Task: estimate the DFT-LDA result for PtSn4 in Ccce.
Answer: electronic density of states near the Fermi level (within about 0.4 eV) 0.390 states/eV per atom

Task: estimate the r2SCAN meta-GGA result for Tl4Se3S in Fmm2.
Answer: mass per unit volume 7.838 g/cm3, average nearest-neighbor distance ⟨dNN⟩ 2.843 Å, cell length a 7.038 Å, length of lattice vector b 11.41 Å, lattice parameter c 11.46 Å and average distance from Se to its 2 nearest neighbors 2.697 Å

Q: What does DFT (PBE) give for Ni2AsSb in P-6m2?
A: The electronic density of states near the Fermi level (within about 0.2 eV) is 0.515 states/eV per atom and the average vF is 5.873 10⁵ m/s.

Task: estimate the HSE06 hybrid DFT result for a 2D sheet of Pb3Bi2Sb4Te12 (remark: doubtful: it includes the strain energy of another functional's geometry).
Answer: alloy formation energy referenced to the corresponding PbBi2Te4 and PbSb2Te4 sheets -1.766 meV atom⁻¹

Task: estimate the r²SCAN+SOC result for a PdPb2(101) slab in I4/mcm (film thickness 4.5 Å).
Answer: workfunction 4.12 eV

Q: What does MACE-MPA-0 (machine-learned potential) give for Rb3AuGe4 in Pmmn?
A: The ΔEf is -0.26 eV per atom.

Q: What does DFT (PBEsol) give for NaBiSSe in R3m?
A: The calculated band gap is 1.24 eV.

Q: What does DFT (PBEsol) give for the (100) surface of Si3CGe2 in Imm2 (5.4 Å film)?
A: The workfunction is 5.00 eV.

Task: estimate the vdW-DF-C09 result for a neutral aluminum-site vacancy (4-fold site) in a sheet of H2Al2SO3 (periodic cell with 32 atoms) (remark: doubtful).
Answer: CBM depth below vacuum 5.74 eV

Q: What does DFT (PBE) give for a neutral gallium-site vacancy (site 4 of 5) in Ga7AlAs8 in Cm (periodic cell with 32 atoms)?
A: The average outward relaxation of the first-neighbor shell around the defect is -0.176 Å and the maximum host-atom displacement Δr_max is 0.235 Å.

Task: estimate the HSE06 hybrid DFT result for silicon on the arsenic site (site 4 of 6) in GaAl5As6 in P3m1 (Si doping level: 4.17%) (remark: doubtful).
Answer: total spin moment ms of the cell 0.000 μ_B and max. atomic spin moment ms 0.000 μ_B

Task: estimate the r²SCAN0 result for a neutral oxygen-site vacancy (next to 6 Sr) in Sr2CaO3 in P-3m1 (in-plane biaxial strain of -2.4%, (0001) orientation (pseudocubic {111}), 24-atom simulation cell).
Answer: calculated largest spacing between adjacent energy levels near the Fermi level 3.493 eV and calculated electronic gap between occupied and empty levels 1.974 eV

Q: What does DFT (PBE) give for a SnGeSTe(11-20) slab in R3m (film thickness 6.2 Å)?
A: The CBM depth below vacuum is 4.07 eV.

Task: estimate the DFT (PBE) result for Hf3Ta9In10 in C2/m.
Answer: V/N 20.7 Å³/atom

Q: What does DFT (PBEsol) give for Sn2S3Te in R-3m?
A: The bulk modulus K is 38 GPa.

Task: estimate the r2SCAN meta-GGA result for a neutral As-on-Al antisite (site 3 of 3) in GaAlPAs in Pmm2 (24-atom cell).
Answer: average outward relaxation of the first-neighbor shell around the defect 0.133 Å and maximum host-atom displacement Δr_max 0.140 Å

Task: estimate the DFT (PBEsol) result for a Ba2CuO3(001) slab in Immm (film thickness 19.4 Å).
Answer: average nearest-neighbor distance ⟨dNN⟩ 2.183 Å, extent of the slab's atomic coordinates along the surface normal 16.77 Å and minimum interatomic distance 1.890 Å

Q: What does r2SCAN meta-GGA give for LiRh2Si2 in P4/mbm?
A: The electronic density of states near the Fermi level (within about 0.4 eV) is 0.234 states/eV per atom.

Q: What does revPBE give for a thin (001)-oriented layer of TaC (≈11 Å thick, Ta → Hf substitution at the outermost Ta sites)?
A: The electronic density of states near the Fermi level (within about 0.2 eV) is 0.312 states/eV per atom.

Task: estimate the DFT (PBEsol) result for a neutral Si interstitial in TaSi4C5 in P3m1 (40-atom cell).
Answer: electronic density of states near the Fermi level (within about 0.4 eV) 0.205 states/eV per atom

Q: What does DFT (PBEsol) give for ScAl2In3N6 in Cm (remark: doubtful)?
A: The εs is 11.6.

Q: What does DFT (PBEsol) give for a neutral tin-site vacancy (site 2 of 5) in SiSn in Cm (periodic cell with 30 atoms)?
A: The average outward relaxation of the first-neighbor shell around the defect is -0.797 Å and the maximum host-atom displacement Δr_max is 2.505 Å.

Task: estimate the rigid-ion Morse (force field) result for a SnGeO4(001) slab in P2_1/c (film thickness 9.8 Å).
Answer: surface energy per unit area 2.06 J/m2

Task: estimate the DFT (PBEsol) result for GaBN2 in R3m.
Answer: calculated minimum direct energy gap 3.319 eV

Task: estimate the PBE+D3(BJ) result for sulfur on the selenium site in SbSeI in Pnma (1 out of 8).
Answer: cell length a 8.599 Å, length of lattice vector b 4.104 Å, lattice parameter c 10.38 Å, mean dopant–neighbour distance over the 3 closest atoms 2.634 Å and ΔV/V (per-atom volumes) -0.684 %

Task: estimate the optB88-vdW result for a HfZrCN(11-20) slab in P3m1 (film thickness 9.6 Å) (remark: doubtful: it includes the strain energy of another functional's geometry).
Answer: surface energy per unit area 2.98 J/m2

Task: estimate the PET-MAD-S 1.6 (machine-learned potential) result for Nb12Al2GaSn in Fm-3.
Answer: ΔEf -0.23 eV per atom

Task: estimate the DFT (PBE) result for a NbAs2(010) slab in C2/m (film thickness 3.4 Å).
Answer: surface energy per unit area 1.14 J/m2

Task: estimate the r²SCAN+rVV10 result for a 2D sheet of SnBiSbTe4 in R3m (1L).
Answer: me* 0.13 m_e

Q: What does SevenNet-0 (machine-learned potential) give for Zn2Al3 in C2/m?
A: The ΔEf is 0.02 eV per atom.

Task: estimate the DFT (PBEsol) result for neutral interstitial carbon in WMo3N4 in P-3m1 (periodic cell with 32 atoms).
Answer: electronic density of states near the Fermi level (within about 0.4 eV) 0.388 states/eV per atom

Task: estimate the DFT-LDA result for an Al2SeS(100) slab in Pmn2_1 (film thickness 7.5 Å) (remark: doubtful: it includes the strain energy of another functional's geometry).
Answer: surface energy per unit area 0.70 J/m2